| compound | space group | case | functional | remark | true tensile stress (at 17.5% tensile strain) [GPa] | true tensile stress (at 20% tensile strain) [GPa] | true tensile stress (at 22.5% tensile strain) [GPa] | true tensile stress (at 25% tensile strain) [GPa] | true tensile stress (at 27.5% tensile strain) [GPa] | true tensile stress (at 30% tensile strain) [GPa] |
|---|---|---|---|---|---|---|---|---|---|---|
| hexagonal TaN (tantalum mononitride) | P-6m2, no. 187 | WC prototype, tensile loading in the [0001] direction at fixed hydrostatic pressure P = 4 GPa, other stresses relaxed, stress and strain referenced to equilibrium at P | r2SCAN | past the first instability in r2SCAN | 100.0 | 107.8 | 114.4 | 119.6 | 123.5 | 125.8 |